Computed values

RhPtSb4 [P2_1/c, #14]
functional: DFT-r2SCAN
shortest Rh–Sb bond length: 2.64 Å
shortest Pt–Sb bond length: 2.70 Å

MnAlP [Pnma, #62]
functional: DFT-r2SCAN
N_3d(EF) of Mn in states/(eV·Mn atom): 0.43
N_3p(EF) of Al in states/(eV·Al atom): 0.063
N_3p(EF) of P in states/(eV·P atom): 0.10

Ba2MgRh4Sb3 [P-4m2, #115]
functional: DFT-r2SCAN
volume per atom: 23 A^3/atom

Ta5RhPt4 [P4/mmm, #123]
functional: DFT-r2SCAN
remark: metallic, and in good metals electrons carry most of the heat
B/G ratio: 2.24
longitudinal acoustic velocity: 4.77 km s⁻¹
speed of sound (transverse waves): 2.52 km s⁻¹
average sound speed v_avg: 2.82 km s⁻¹
Debye temperature (ΘD): 333 K
minimum lattice contribution to the thermal conductivity: 0.86 W m⁻¹ K⁻¹